Computed values

optB86b-vdW on r²SCAN geometries gives vacancy-assisted Cd migration in tantalum diboride (TaB<sub>2</sub>) (P6/mmm, #191) (Ta-site substitutional–vacancy pair, vacancy also on the Ta site) (remark: not checked against measurements; a structure wasn't relaxed in its final electronic state; activation energies built on it missed their lab check) a barrier to migration parallel to the (001) plane of 5.91 eV, an upper limit on the migration energy for diffusion in all three dimensions of 7.99 eV and a highest transition-state energy among the impurity hops, referenced to the ground-state impurity–vacancy complex of 0.61 eV. PBE0-D3(BJ)/SMD//B3LYP-D4 gives H<sub>2</sub>O<sub>2</sub>-mediated cleavage of the Ta–N bond in aqueous solution (O–O bond preserved, oxidised tantalum nitride surface modelled as a TaO(OH)<sub>2</sub>-NHTaO(OH)<sub>2</sub> cluster) (3 additional explicit water molecules, 1 M etchant, pathway in which the metal first binds the incoming group) (remark: this method missed its lab check; includes the metal's uptake of water; the metal may hold too few waters; forms with a further bridge, which can be much lower, were left out) a complexation free energy at 25 °C (reactant complex minus separated reactants) of -83.9 kJ mol⁻¹, a Gibbs free energy of the first transition state (Ta-O bond formation) relative to the separated reactants at 25 °C of -74.6 kJ mol⁻¹, a Gibbs free energy of the first intermediate (bond intact, new non-water ligand on the metal) relative to the separated reactants at 25 °C of -86.5 kJ mol⁻¹ and a ΔG(separated reactants → Int2) at 25 °C, with the bond still intact and a new ligand other than water on the metal of -86.9 kJ mol⁻¹. DFT-r2SCAN gives the (Ge<sub>Si</sub>–Au<sub>Si</sub>) defect complex in silicon (Si) (total magnetization (μB): 2 for q = +1, 3 for q = 0) (remark: the spin is unsure; such barriers missed their lab check, and real ones can be far lower) a nonradiative electron capture barrier in the Marcus approximation, charge state +1 before capture of 1.89 eV and a non-radiative hole-capture barrier by Marcus theory, starting from charge state 0 of 0.02 eV. RPBE on r²SCAN geometries gives V on Al's site in TiAlN2 (I41/amd) (an ordered alloy) (remark: not checked against measurements) a dissolution energy of V with elemental bulk V and Al as reference states of -0.50 eV. DD-PBE0 on HSE06 geometries predicts that the (V<sub>Ga</sub>–Se<sub>As</sub>) defect complex in gallium arsenide (GaAs) (charge 0, spin 1, about Cs symmetry, nucleus: Ga with 4 As at 2.46 to 2.48 Å, 4.52 Å from the atom with the most spin, mean of 2 alike) (remark: the ground state is unsure) has an atomic spin population (Voronoi partitioning) of 0.031 electrons. DFT-r2SCAN predicts that O_i in the interfacial region of SiO<sub>2</sub> on Si(111) (depth 0.6 Å in Si (interface 1), bonded to 2 Si in charge state 0 and to 2 Si in charge state -2) (remark: one site in one model; one charge is only metastable; its depth differs with its charge; the same calculation in HSE06 missed its lab check) has a 0/-2 CTL with respect to the VBM of Si of 2.10 eV. r²SCAN on r²SCAN+rVV10 geometries predicts that a Mo atom (in Cl2Mo; bonded to 2 Cl, and to 4 Co of the surface) of the adsorbed product of the step MoCl3* → MoCl2* + Cl* (earlier: MoCl5 dissociates at its bond to Cl, then the fragment gives Cl to the face) on pristine Co(0001) (surface concentration Γ = 1.19 nm⁻²) (remark: the product may have lower forms; may include a change of magnetic state) has a Bader charge of Mo with the core hole (hole charge included) of 0.59 e, a site-resolved Mo spin moment after core-hole creation of 1.40 Bohr magnetons and a Bader electrons gained by the adsorbate upon core-hole creation (overestimates the charge transfer) of 1.30. optB88-vdW//rev-vdW-DF2 predicts that SiCl<sub>2</sub>N(CH<sub>3</sub>)<sub>2</sub>* → N(CH<sub>3</sub>)<sub>2</sub>* + SiCl<sub>2</sub>* on the Mo/Si-terminated tetragonal MoSi<sub>2</sub>(110) surface (remark: not checked against measurements) has a ΔE<sub>rxn</sub> (species adsorbed separately) of 0.45 eV. DFT-r2SCAN predicts that a Zn atom (bonded to 4 O; 3.91 Å from the defect) at an O vacancy holding one H (charge -1; as H on metal; the missing O was bonded to 1 In and 2 Zn; nearest metals Zn at 1.6 Å, Zn at 1.8 Å, In at 1.8 Å, Zn at 2.8 Å and In at 2.9 Å) in In-Ga-Zn oxide (amorphous, 1:1:4 metal atomic ratio) (remark: not checked against measurements; a learned potential made the glass; metals trap two of the electrons, and in HSE06 such forms are almost never as stable as charge +1; without the cell's charged background, about 0.2 eV higher per unit of positive charge; with the core hole its sign may differ) has an initial-state zinc 1s core-electron binding energy minus its mean value in the film without defects of 0.23 eV and a change in the atom's initial-state Zn 1s binding energy on introducing the defect of -0.04 eV. DFT-r2SCAN predicts that an O atom (bonded to 2 Al at 1.72 to 1.88 Å and 1 Y at 2.17 Å; bonded to the added Y; 3.4 Å into the amorphous Al2O3 from the electrode's outer plane) at Y on Al's site (2.4 Å into the amorphous Al2O3 from the electrode's outer plane) in a stack of amorphous Al<sub>2</sub>O<sub>3</sub> capacitor with Mo(110) electrodes and 6.2 excess O atoms per nm² (remark: one small model of the interface; the stack has a lower, rebuilt form) has a ground-state net Bader charge on the oxygen atom of -1.63 e and an on-site electron population difference, core-hole state minus ground state, in bands within ~1 eV of E<sub>F</sub> of 0.00. DFT-r2SCAN gives Ga at the Al site near the GaN(0001) interface with Al<sub>2</sub>O<sub>3</sub> on top (1.1 Å from the N-face GaN (000-1) interface (interface 2) into the amorphous Al<sub>2</sub>O<sub>3</sub>, bonded to 1 N + 4 O) (remark: one site in one model; one charge is only metastable; the same calculation in HSE06 missed its lab check) a trap energy E<sub>T</sub> − E<sub>V</sub> for the +1/0 transition, with respect to the GaN valence band of -0.54 eV. rev-vdW-DF2 gives atomic I adsorbed on Al-terminated γ-TiAl(110) precovered with 17.5 Al per nm² (1.37 nm² of surface per periodic cell) a Bader charge on the adsorbate (net) of -0.72 e, a ΔWF on adsorption of -0.06 eV and a highest harmonic wavenumber of the adsorbate of 105 1/cm. HISS gives Si dangling bond with two Si and one O back bonds near the Si(001)/HfO<sub>2</sub> interface (0.4 Å into the Si from interface 1, the upper (001) face of Si against HfO2, total charge 0, reaction: Si-H + NH3 → Si-NH2 + H2) (remark: one path at one site in one model; not checked against measurements) a forward reaction barrier of 1.65 eV. ωB97M-V//ωB97X-D3(BJ) predicts that the gas-phase protolysis B(CH3)3 + CH3CH2OH → B(CH3)2(OCH2CH3) + CH4 (remark: this method missed its lab check on activation energies) has a H(TS) − H(separated reactants) at 298 K on the singlet (S = 0) surface of 76.9 kJ mol⁻¹. HISS predicts that N on O's site in monoclinic ZrO2 (P21/c) (on the O site with 3 Zr neighbours at a mean 2.09 Å, net spin 1 μB at charge +4 and 0 μB at charge +3, in a metastable form at charge +3) (remark: it has rearranged away from the named sites; one charge is never the lowest (negative U)) has a configuration-coordinate difference ΔQ between the q = +4 and q = +3 equilibrium geometries of 2.84 amu^½ Å and a largest shift in atomic position between the relaxed +4 and +3 charge states of 0.33 Å. r²SCAN on r²SCAN+rVV10 geometries predicts that an N atom (in C8H25N4Zr; bonded to H, 2 C and Zr) of reacted Zr(NMe2)4 (turned into C8H25N4Zr (with H from the slab, on O)) on β-Si<sub>3</sub>N<sub>4</sub> (0001) facet functionalized with OH at 6.0/nm² and NH at 6.0/nm² (surface concentration Γ = 0.67 nm⁻²) (remark: the surface is metastable, as it has a lower form; other products may be lower) has a net Bader charge of the nitrogen atom in the ground state of -1.21 e, a Bader charge of N with the core hole (hole charge included) of -1.22 e and a Bader electrons gained by the adsorbate upon core-hole creation (overestimates the charge transfer) of 0.08. r²SCAN on HSE06 geometries gives the (V<sub>O</sub>–Ga<sub>Al</sub>) defect complex in corundum (alumina) (charge -1, spin 1/2, about C1 symmetry, nucleus: O with 3 Al at 1.82 to 1.91 Å and 1 Ga at 2.18 Å, 2.18 Å from the atom with the most spin) (remark: in a test radical the isotropic part was over 25% off the all-electron value) an a<sub>iso</sub>(¹⁷O) of -43.9 MHz and an anisotropic ¹⁷O hyperfine coupling constant b (A∥ = a + 2b) of -3.76 MHz. RPBE//rev-vdW-DF2 predicts that the reaction CH3CH(CH3)OH* → CH3CH(CH3)O* + H* on Mo(110) precovered with 5.3 I per nm² (1.12 nm² cell) (remark: any barrier to entering the layer is left out) has a TS energy vs. gas-phase reactant of 1.04 eV. DFT-r2SCAN predicts that a Zn atom (bonded to 4 O; 3.98 Å from the defect) at an O vacancy (charge 0; the missing O was bonded to 3 In and 1 Zn; nearest metals Zn at 1.9 Å, In at 1.9 Å, In at 2.1 Å, In at 2.3 Å and Ga at 3.3 Å) in In-Ga-Zn oxide (amorphous, 2:1:3 metal atomic ratio) (remark: not checked against measurements; a learned potential made the glass; with the core hole its sign may differ) has an initial-state zinc 1s core-electron binding energy minus its mean value in the film without defects of 0.22 eV and a change in the atom's initial-state Zn 1s binding energy on introducing the defect of -0.04 eV. DFT-r2SCAN gives diffusion of the pair of substitutional Ti and a vacancy on Si sites along the (112)[1-10] symmetric tilt grain boundary in C11b WSi2 (remark: not checked against measurements) an E<sub>m</sub> along [11-1] of 4.43 eV. r²SCAN + defect scattering theory gives the (V<sub>Si</sub>–O<sub>i</sub>) defect complex in lanthanum disilicide (LaSi<sub>2</sub>) (I4<sub>1</sub>/amd, #141) (remark: not checked against measurements) a direction-averaged residual resistivity per atomic percent in the dilute limit of 30.5 μΩ cm per at.%, a dilute-limit defect resistivity per at.% for current along a of 29.9 μΩ cm per at.% and a residual resistivity increase per at.% of defects along [001], dilute limit of 31.6 μΩ cm per at.%. DD-PBE0 on HSE06 geometries gives Cr on Ge's site in diamond-cubic Ge (Fd-3m) (at the measured lattice, charge 0, spin 1, about Td symmetry, nucleus: Cr with 4 Ge at 2.47 to 2.48 Å, part of the defect and with the most spin) (remark: may be spin-contaminated) an atomic spin population (Voronoi partitioning) of 3.154 electrons. PBE0-D3(BJ)//ωB97X-D3(BJ) predicts that the entrance-channel complex of the gas-phase MoCl<sub>4</sub> + Si<sub>2</sub>Cl<sub>6</sub> → Mo(SiCl<sub>3</sub>)Cl<sub>3</sub> + SiCl<sub>4</sub> silylation (in the S = 1 spin state) (remark: not checked against measurements) has a relative enthalpy at 298 K (vs. separated reactants) of -10.9 kJ mol⁻¹. r²SCAN molecular dynamics predicts that the recoil ejection of Si from the surface of clean Si<sub>0.5</sub>Ge<sub>0.5</sub>(100)-p(2×2) surface with buckled dimers (kick along the outward normal to the Si atom, which has 3 Si-Ge and 1 Si-Si bonds to the surface and lies 1.55 Å below the highest atom, 1.22 nm² cell at 0 K, one trajectory after a recoil of 9.686 eV) has a kinetic energy of the silicon atom's motion normal to the surface at 61.34 fs into the trajectory of 2.12 eV, a kinetic energy of the silicon atom's motion normal to the surface at 75.01 fs into the trajectory of 1.43 eV, a kinetic energy of the silicon atom's motion normal to the surface at 94.04 fs into the trajectory of 0.90 eV and a kinetic energy of the silicon atom's motion normal to the surface at 116.33 fs into the trajectory of 0.61 eV.